Q: What does DFT-HSE06 give for C16H4N2S2F6 (#2)?
A: The calculated band-gap energy is 2.94 eV.

Task: estimate the DFT-HSE06 result for CaCl8Mg2Sr (#10).
Answer: calculated band-gap energy 6.10 eV

Q: What does DFT-HSE06 give for Br8Hg2PdTl (#2)?
A: The calculated band-gap energy is 0.68 eV.

Q: What does DFT-HSE06 give for Ag2Br6Hg7P8 (#12)?
A: The calculated band-gap energy is 1.53 eV.